crystal; case; functional; remark; reaction barrier measured from the adsorbed reactant [eV]
reaction Rh(Me-amd)(CO)2* → Rh(CO)2* + Me-amd* on Rh(111) precovered with 10.2 H per nm²; 1.57 nm² cell, Me-amd: N,N'-dimethylacetamidinate; RPBE//rev-vdW-DF2; "a ligand is bound by another atom than usual; the barrier may be far too high, as the path may not begin at the reactant's lowest pose; DFT didn't follow the whole path"; 0.50